First-principles data

SrMgCuSb2 (space group P3m1) was studied in PBEsol, where its electronic DOS in a window of about ±0.2 eV centered on the Fermi energy equals 0.446 states/eV per atom.

Within LDA, Mo₂SSe₂Te (space group P3m1, no. 156) ((0001) biaxial strain, ε∥ = +1.6%) is found to have a computed HOMO-LUMO gap of 0.142 eV.

Ag₃Fe (space group Pm3̄m, no. 221) was studied in PBEsol (remark: not the ground state), where its net spin moment equals 0.74 Bohr magnetons per atom.

Within HSE06, Nb₂O₈VW (space group P2/m, no. 10) (remark: doubtful: the cell's symmetry or starting geometry may have kept it from a lower structure) is found to have a highest spin moment of any atom of 1.389 μ_B.

NbO₅V (010) (space group Cm, no. 8) (9.2 Å thick) was studied in r2SCAN, where its surface formation energy equals 0.71 J m⁻².

Ge₆PbSnTe₈ (space group Cm, no. 8) was studied in r2SCAN, where its average distance from Sn to its 6 nearest neighbors equals 3.195 Å and its average distance from Pb to its 6 nearest neighbors equals 3.249 Å.

Within LDA, a Fe atom occupying a Co lattice site (Fe_Co) in delafossite CoO₂Pd (space group R3̄m, no. 166) (14.3% Fe-doped) is found to have a length of lattice vector a of 2.788 Å, a cell parameter along the c axis of 17.52 Å, a mean distance between the dopant and its 6 nearest neighbours of 1.876 Å and a lattice volume change on a per-atom basis of 0.210 %.

Within PBE+D3(BJ), the (11-20) surface of Mg2CdZnO4 (space group R-3m) (6.1 Å film) (remark: doubtful: it includes the strain energy of another functional's geometry) is found to have a surface formation energy of 1.97 J m⁻².